Simulation summary

substitutional fluorine impurity (F_O) in an amorphous oxide of In and Zn in the atomic ratio 5:1, mean over 6 sites with 3 In around the defect's anion, Fermi level at the conduction band minimum, against ½F2 and ½O2 by HSE06 hybrid DFT (remark: a learned potential made the glass; not checked against measurements; some sites trap no further electrons) -> formation energy (charge +1) -1.53 eV
Mo(NH3)(CO)4 adsorbed on Mo/N-terminated β-Mo2N(001) by rev-vdW-DF2 (remark: this method missed its lab check) -> formation energy (against Mo(s), CH4(g), H2O(g), NH3(g) and H2(g)) 3.43 eV